First-principles data

formula	symmetry	system	functional	remark	result
WTiAl10	P312	-	HSE06	-	calculated band gap 0.00 eV
ordered Cs0.5K0.5NbO3	R3m	-	AM05	-	electron effective mass 1.46 electron masses
BeS	P4_2/mnm	-	PET-OMat-S (machine-learned potential)	-	mean lattice thermal conductivity at 300 K 67.84 W/(m K); lattice thermal conductivity across the c axis at 300 K 53.66 W/(m K); lattice thermal conductivity along the c axis at 300 K 96.22 W/(m K); mean lattice thermal conductivity at 300 K with a single isotope of each element 71.19 W/(m K)
wolframite-type ScTaO4	P2/c	-1% uniaxial strain along [100]	r2SCAN	-	lattice constant a 4.758 Å; lattice constant b 5.716 Å; lattice constant c 5.127 Å; density 6.905 g/cm³; mean distance to the nearest neighbour 1.951 Å; shortest distance from Sc to its first shell of neighbours 2.074 Å
Ru2MnAs	Fm-3m	-	SevenNet-0 (machine-learned potential)	-	lowest optical phonon at the zone centre (negative if imaginary) -63.07 cm⁻¹
SrCa3As2	Immm	-	PET-OMat-S (machine-learned potential)	-	highest zone-centre vibration of the computed cell 218.0 cm⁻¹; energy of mixing from Sr2As and Ca2As in the I4/mmm structure 53.59 meV/atom
ordered FrNaTe0.5Se0.5	Imma	-	PET-MAD-S 1.6 (machine-learned potential)	-	shear modulus (Hill average) 6.05 GPa; Young's modulus (Hill average) 15.97 GPa; highest zone-centre vibration of the computed cell 193.1 cm⁻¹; energy of mixing from FrNaTe and FrNaSe in the P4/nmm structure 9.471 meV/atom; Poisson's ratio (Hill average) 0.319; longitudinal speed of sound in a polycrystal 2.116 km/s
In2O3	C2/m	on the lattice of Y2O3	r2SCAN	-	lowest optical phonon at the zone centre (negative if imaginary) -52.38 cm⁻¹
Pd3CdMgSi	R3m	-	LDA	-	density of states within about 0.2 eV of the Fermi level 0.215 states/eV per atom
ordered Ba0.5Ca0.5TiO3	R3	-	MACE-MPA-0 (machine-learned potential)	-	shear modulus (Hill average) 52.83 GPa; Young's modulus (Hill average) 137.8 GPa; highest zone-centre vibration of the computed cell 695.6 cm⁻¹; energy of mixing from CaTiO3 and BaTiO3 in the R-3 structure 8.694 meV/atom; Poisson's ratio (Hill average) 0.304; longitudinal speed of sound in a polycrystal 6.441 km/s
SnPdCa2	P4/mmm	-	OFR2	doubtful	density of states within about 0.2 eV of the Fermi level 0.338 states/eV per atom; mean Fermi velocity 7.738 10⁵ m/s
BaRa3O4	Cmmm	-	optPBE-vdW	-	bulk modulus 65 GPa